LaYCu₂Si₂, (112̄0)-oriented film, about 8 Å thick, orientation given in the ordered crystal's axes, with silver in place of the outermost copper by PBEsol => workfunction 3.67 eV